Calculated properties

Task: estimate the transition-state theory on rev-vdW-DF2//r2SCAN+rVV10 result for a full inhibitor layer of pyridine (bound by pyridine → pyridine*) on amorphous HfO2 surface bearing 6.7 OH groups per nm² (1.19 nm² supercell, coverage of 1.7 molecules/nm²) (remark: r2SCAN+rVV10 missed its lab check on layers' densities and losses; one more molecule would fit; one patch of a glass that a learned potential made; this layer may not form).
Answer: log10 of the molecular desorption rate constant in s⁻¹ at 150 °C 9.6, log10 of the molecular desorption rate constant in s⁻¹ at 250 °C 11.0, log10 of the molecular desorption rate constant in s⁻¹ at 350 °C 12.0 and log10 of the molecular desorption rate constant in s⁻¹ at 450 °C 12.6

Task: estimate the transition-state theory on r2SCAN+rVV10 result for (cyclopentadienyl)tris(dimethylamido)hafnium adsorbed on a full inhibitor layer of trichloro(propyl)silane (bound by Si(nPr)Cl3 + H* → SiC3H7Cl2* + HCl; 2.6 per nm²), less one molecule per cell, on amorphous Si3N4 surface with 4.3 NH2 nm⁻² and 4.3 NH nm⁻² (1.16 nm² periodic slab model) (remark: not checked against measurements; one patch of a glass that a learned potential made; the slab has a lower form; with estimated vibrations).
Answer: log10 of the molecular desorption rate constant in s⁻¹ at 150 °C 11.9